| compound | space group | case | functional | remark | principal ¹³C hyperfine coupling constant of smallest magnitude [MHz] | ¹³C hyperfine tensor eigenvalue with the second-largest absolute value [MHz] | largest-magnitude principal value of the ¹³C hyperfine tensor [MHz] | core-polarization correction to the ¹³C Fermi-contact hyperfine coupling [MHz] |
|---|---|---|---|---|---|---|---|---|
| 3C-silicon carbide | F-43m, cubic | (V_Si + B_Si) complex, 3C polytype, charge -1, spin 1, about Cs symmetry, nucleus: C with 3 Si at 1.84 to 1.85 Å, 3.4 Å from the atom with the most spin, mean of 2 alike | hybrid DFT (HSE06) | the ground state is unsure; may be spin-contaminated | 26.7 | 27.3 | 116 | -34.0 |